{"compound": "zincblende gallium arsenide", "system": "(N(As)–Si(Ga)) defect complex, charge -1, Cs symmetry, atom: the defect's N, with 1 Si and 2 Ga as neighbours", "method": "DFT (r2SCAN)", "on-site force constant (stiffest axis, with all other atoms held) [eV/Å²]": 27.1, "on-site force constant (middle axis, with all other atoms held) [eV/Å²]": 14.3, "on-site force constant (softest axis, with all other atoms held) [eV/Å²]": 2.84}